First-principles data

AlBN2 (space group R3m, #160), uniaxial strain ∥ [0001]: -0.8%; PBEsol; strain energy: 1.080 meV atom⁻¹; uniaxial tensile stress (negative in compression): -5.196 GPa
GaBaSi (space group P-6m2, #187); r2SCAN; in-plane ρ_0 × λ (⊥ c): 17.95 10⁻¹⁶ Ω m²; ρλ product along [001]: 51.78 10⁻¹⁶ Ω m²
ordered Zr0.5Ti3.5CN (space group Imm2, #44); r2SCAN; mean atomic volume: 13 Å^3/atom
TiCs2Br4Cl2 (space group I4/mmm, #139); r2SCAN+rVV10 (remark: doubtful); hole conductivity effective mass (directional harmonic mean): 1.088 m0
GaKSe2 (space group C2/c, #15), biaxially strained by +2.4% in the (001) plane, cell otherwise fixed; PBEsol; lowest zone-centre optic mode frequency (negative when imaginary): 27.42 1/cm; orientationally averaged electronic relative permittivity ε_r,∞: 4.615; mean long-wavelength refractive index: 2.148
HfSe3 (space group P21/m), -1.5% biaxial strain in the (001) plane, other dimensions held; r2SCAN+D3(BJ); lowest zone-centre optic mode frequency (negative when imaginary): 49.33 1/cm
Al3AgTi2 (space group P3m1, #156); r2SCAN; mean atomic volume: 17 Å^3/atom
Li2YLuSeS3 (space group Pm); PBEsol (remark: doubtful); CBM effective mass: 0.42 m0
Ba2Lu2O5 (space group P4/mmm), +1.5% biaxial strain in the (001) plane; r2SCAN; mean atomic volume: 17 Å^3/atom
BiAsSe3 (space group R3m, #160); HSE06+D3(BJ); formation energy: -0.2 eV per atom
Y2SiS (space group R-3m, #166); r2SCAN (remark: without LO-TO splitting); ω_max(Γ): 332 1/cm
copper germanium telluride (space group Cm, #8); HSE06; calculated bandgap: 0.0 eV
Sc3Rh2 (space group P-3m1); PBEsol+DMFT; largest lasting magnetic moment of any d shell in the paramagnetic regime: 0.020 μ_B; largest instantaneous d-electron local moment: 1.158 μ_B; effective mass enhancement: 1.007
2H-gallium(III) phosphide; RPA@r2SCAN; ΔE relative to the ZB phase: 8.18 meV atom⁻¹
silicon dioxide (space group Pbca, #61); PBEsol; static dielectric constant ε_0: 10 [expt.: SiO2 (phase not stated): static permittivity 3.9]
ordered Mg0.5Hg0.5S (space group Pmn21, #31); PBEsol; hole conductivity effective mass (directional harmonic mean): 0.854 m0; Hill-averaged shear modulus G_H: 18.28 GPa; Young's modulus (Voigt–Reuss–Hill average): 49.54 GPa; Voigt-Reuss-Hill Poisson ratio ν_VRH: 0.355; polycrystalline longitudinal sound velocity: 3.857 km/s